Calculated properties

Ca2La3Ir2 in C2/m
functional: r2SCAN meta-GGA
ε2^inter(3 eV): 11
ε2^inter(5 eV): 6.5

hexagonal BaPt5 intermetallic in P6/mmm, hexagonal
functional: r2SCAN meta-GGA
minimum Pt–Pt interatomic distance: 2.69 Å
nearest-neighbour Ba–Pt distance: 3.22 Å

orthorhombic Ag5Ge (silver germanide) in Cmmm, orthorhombic
functional: r2SCAN meta-GGA
enthalpy of formation: 0.10 eV/atom

tetragonal IrPd3In4 intermetallic in P4/mmm, tetragonal
functional: r2SCAN meta-GGA
number of 5d electrons per iridium atom in filled states: 8.2
occupied Ir 5d band centre relative to EF: -2.80 eV
number of 4d electrons per palladium atom in filled states: 9.4
occupied Pd 4d band centre relative to EF: -3.40 eV
number of 5s electrons per indium atom in filled states: 1.0
occupied In 5s band centre relative to EF: -7.03 eV

Bi5CuS8 in C2
functional: r2SCAN meta-GGA
average net Bader charge per Bi atom: 1.33 e
average net Bader charge per Cu atom: 0.60 e
average net Bader charge per S atom: -0.91 e

triclinic C20H32Cl2CuN4O12 in P-1, triclinic
functional: r²SCAN+rVV10
nearest-neighbour H–O distance: 0.97 Å
nearest-neighbour H–C distance: 1.08 Å
nearest-neighbour N–O distance: 1.30 Å
minimum C–C interatomic distance: 1.37 Å
nearest-neighbour Cu–O distance: 1.96 Å
nearest-neighbour H–Cl distance: 2.09 Å

monoclinic TiYSi2O7 in C2, monoclinic
functional: r²SCAN+U
magnetic moment at the Ti site: 0.72 μB

orthorhombic ordered Ba0.5Sr0.5Si in Pmc2_1, orthorhombic
functional: r2SCAN meta-GGA
σ_abs/V for a small spherical nanoparticle in water at λ = 400–700 nm: 12 μm²/μm³
σ_abs/V for a small spherical nanoparticle in water at λ = 700–1350 nm: 5.0 μm²/μm³

triclinic C13H20ClGaN2O2 in P-1, triclinic
functional: r²SCAN+rVV10
electron effective mass m*: 8.80 m₀

tetragonal VRuPt2 intermetallic in P4/mmm, tetragonal
functional: r2SCAN meta-GGA
volume magnetization μ0M: 0.086 T
electron spin polarisation at εF: 26 %

hexagonal Y3AgCd3Ga2 intermetallic in P-62m, hexagonal
functional: r2SCAN meta-GGA
perceptual lightness L*: 78
CIELAB a* (+ red, − green): -1
CIELAB b* (+ yellow, − blue): 0.00
C* value in CIELAB color space: 1

Ca2CoNbO6 in P21/c
functional: r²SCAN+U
incompressibility: 192 GPa